At the HSE06 level, the point defect Rh_In in cubic In2O3 (charge +1, spin 1/2, on the In site with 6 O at a mean 2.18 Å, about Ci symmetry, nucleus: In with 6 O at 2.11 to 2.29 Å, 3.34 Å from the atom with the most spin, mean of 2 alike) (remark: the isotropic part lacks core polarization) shows an isotropic ¹¹⁵In hyperfine coupling a of 75.6 MHz and an axial ¹¹⁵In hyperfine coupling b (A∥ = a + 2b) of 6.49 MHz.